DFT results

* pristine Zn–O bond near the a-SiO2/a-InGaZnO4 interface (structural model 2), 0.1 Å into the amorphous SiO2 from interface 1, total charge 0, reaction: Zn-O + HF → Zn-F + H-O: RPBE (remark: one path at one site in one model; may include a change elsewhere in the stack; not checked against measurements) ΔE‡ (forward) 0.44 eV, reverse energy barrier 0.95 eV, ΔE = E_final − E_initial -0.51 eV
* normal Si-Si bond close to the Si(001)/SiO2 interface in model 3, 1.6 Å into the Si from interface 1, total charge 0, reaction: Si-Si + H2O → Si-OH + H-Si: HISS (remark: one path at one site in one model; may include a change elsewhere in the stack; not checked against measurements) ΔE‡ (forward) 3.12 eV, reverse energy barrier 3.49 eV, ΔE = E_final − E_initial -0.37 eV